Within r2SCAN+rVV10, the etch step (*Ge)(*GeF)GeF2 + Br(g) → (*Ge)GeBrF2 + *GeF• (Br• breaking the Ge-Ge chain bond; once the site has reacted with 1 F2) on Ge(110) whose top-layer Ge atoms each carry one F (1.36 nm² surface cell) is found to have a length of the new Ge-Br bond in the product of 2.28 Å.